DFT results

HSE06 on r2SCAN geometries gives an H atom (neighbours Ga at 1.55 Å (which has 3 O); nearest O at 2.72 and 2.81 Å) at interstitial H (charge -1; as H on metal; nearest metals Ga at 1.6 Å, Zn at 2.9 Å, Ga at 3.2 Å, In at 3.2 Å and Ga at 3.3 Å) in amorphous InGaZnO4 (remark: such values missed their lab check, which had only other elements; a learned potential made the glass; usually not the lowest form at this charge) a ²H NMR quadrupolar coupling parameter C_Q of 0.077 MHz and a quadrupolar asymmetry of 0.05.